Simulation summary

hafnium(IV) chloride in P2/c, [001] axis strained by -3%, remaining dimensions unchanged by PET-MAD-S 1.6+D3(BJ) (machine-learned potential) => energy relative to the unstrained structure 3.503 meV atom⁻¹, uniaxial stress (+ tensile, − compressive) -1.420 GPa
AlInSb<sub>2</sub> in R3m, uniaxial strain ∥ [0001]: -2% by GW (G₀W₀@PBE) => calculated direct band gap 0.846 eV
CoZn2Te3 in Imm2 by MACE-MPA-0 (machine-learned potential) => volume 28.2 Å³ per atom
TaCu<sub>3</sub>As<sub>2</sub>I<sub>2</sub> in Cm by PET-OMat-S (machine-learned potential) => volume 25.4 Å³ per atom
Mo4Se3S5 in Cm by r²SCAN+D3(BJ) => calculated direct band gap 1.467 eV
NbBiSr<sub>2</sub>Te<sub>6</sub> in P-3m1 by PBE (remark: doubtful: it includes the strain energy of another functional's geometry) => formation energy from the elements -0.57 eV per atom
Ca2BiTaO6 in P4/mmm, at 12 GPa by PBEsol => DOS near E<sub>F</sub> (about ±0.2 eV) 0.151 states/eV per atom
TaSc<sub>3</sub>O<sub>7</sub> in C222<sub>1</sub>, (010) in-plane biaxial strain of -0.8% by mBJ => calculated band gap 4.55 eV